{"formula": "H_i in amorphous InGaZnO4", "case": "mean over 7 sites with 1 Ga + 2 Zn around the hydroxyl's O, Fermi level at the conduction band minimum, against ½H2", "xc": "HSE06", "remark": "a learned potential made the glass; not checked against measurements", "formation energy in charge state +1 [eV]": -0.81}
{"formula": "Rh(CO)2* → Rh(CO)* + CO* step on Si-terminated RhSi(011), MnP prototype, with b < a < c", "xc": "rev-vdW-DF2", "remark": "this method puts whole depositions too far uphill", "ΔE of reaction with adsorbates at infinite separation [eV]": 0.56}